{"compound": "Cu2CdSiSTe2Se", "space_group": "Cm", "system": "+1.2% shear strain between [100] and [010]", "method": "PET-OMAD-S (machine-learned potential)", "lowest zone-center optical phonon frequency (negative if imaginary) [cm⁻¹]": 40.16}
{"compound": "TaSi5C4Ge2", "space_group": "P3m1", "method": "r²SCAN", "lowest zone-center optical phonon frequency (negative if imaginary) [cm⁻¹]": 29.95}
{"compound": "GeTi", "space_group": "P6₃/mmc, hexagonal", "method": "AM05", "lowest zone-center optical phonon frequency (negative if imaginary) [cm⁻¹]": 155.2}
{"compound": "Cd₃GaIn₂P₃Se₃", "space_group": "Cm, monoclinic", "system": "at 3 GPa", "method": "HSE", "lowest zone-center optical phonon frequency (negative if imaginary) [cm⁻¹]": 43.46}
{"compound": "CuInOS", "space_group": "R-3m, rhombohedral", "method": "MACE-MPA-0 (machine-learned potential)", "lowest zone-center optical phonon frequency (negative if imaginary) [cm⁻¹]": 39.97}
{"compound": "Mg2Zr3Cu", "space_group": "P4/mmm", "method": "GGA-PBEsol", "lowest zone-center optical phonon frequency (negative if imaginary) [cm⁻¹]": 75.67}
{"compound": "ordered Ta₀.₅Nb₀.₅Mo₄", "space_group": "Cmmm, orthorhombic", "system": "+2% biaxial strain in the (001) plane, other dimensions held", "method": "MACE-MPA-0 (machine-learned potential)", "lowest zone-center optical phonon frequency (negative if imaginary) [cm⁻¹]": 93.77}
{"compound": "CuPt₄", "space_group": "I4/m, tetragonal", "method": "HSE", "lowest zone-center optical phonon frequency (negative if imaginary) [cm⁻¹]": 104.9}
{"compound": "As₂CaSb₂Sr", "space_group": "Pm, monoclinic", "method": "MACE-MPA-0 (machine-learned potential)", "lowest zone-center optical phonon frequency (negative if imaginary) [cm⁻¹]": 32.96}
{"compound": "BNiPt₂Y", "space_group": "P4/mmm, tetragonal", "method": "HISS", "lowest zone-center optical phonon frequency (negative if imaginary) [cm⁻¹]": -64.96}
{"compound": "GeO₂", "space_group": "Ibam, orthorhombic", "system": "at 6 GPa", "method": "rVV10", "remark": "doubtful: it relaxed to a cell whose proportions differ from the given one's by over 8%", "lowest zone-center optical phonon frequency (negative if imaginary) [cm⁻¹]": 131.7}
{"compound": "Ba2CdIn", "space_group": "Fm-3m", "method": "r²SCAN", "lowest zone-center optical phonon frequency (negative if imaginary) [cm⁻¹]": 48.94}